Calculated properties

Within TASK, interstitial C near the interface of SiO2 on the polar faces of 4H-SiC (0.9 Å into the amorphous SiO2 from interface 1, the Si face, (0001), of 4H-SiC against SiO2, bonded to 1 C + 1 O + 1 Si at charge +2, bonded to 1 C + 2 Si at charge -2) (remark: one site in one model; one charge is only metastable; the defect moves or rebonds away from this site; the same calculation in HSE06 missed its lab check) is found to have an E<sub>t</sub> − E<sub>v</sub> (+2/+1), 4H-SiC of -0.16 eV and an E<sub>t</sub> − E<sub>v</sub> (-1/-2), 4H-SiC of 2.99 eV.